Simulation summary

Q: What does DFT-PBEsol give for Hg4Si3GeSe4 (Cm) (remark: doubtful: the cell and its end members may not have kept one structure)?
A: The ΔH_mix relative to HgGeSe (Pmn21) and HgSiSe (Pmn21) is 0.555 meV/atom.